monoclinic gallium(III) oxide, Pt incorporated on the Ga sublattice, 6-coordinate Ga site, mean Ga–O bond length 2.00 Å, spin-only moments 1 μB (charge 0) and 0 μB (charge -1) / DD-r2SCAN / acceptor ionization energy (-/0): 4.81 eV / E<sub>c</sub> − ε(-/0): 0.73 eV